Simulation summary

With transition-state theory on r2SCAN+rVV10 (no better than guessing on published processes), we obtain for the initial uptake of HfCl4 after the inhibitor (dimethylamino)trimethylsilane (100 Pa; a layer with a one-molecule gap in each cell wherever it stays) on native copper oxide, modeled as Cu$_{2}$O(100) with 5.6 bridging OH groups per nm², versus amorphous SiO$_{2}$ with 4.1 OH groups per nm² (precursor partial pressure 10 Pa) (remark: this method missed its lab check on sticking probabilities; first steps on ideal surfaces, not a film's selectivity; one patch of a glass that a learned potential made; the slab has a lower form; this approach missed its lab check on selectivity; uptake on SiO2 may be too high) a log10 of the uptake rate on oxidised Cu over that on SiO2 (150 °C) of 1.5 and a log10 of the uptake rate on oxidised Cu over that on SiO2 (250 °C) of 2.0.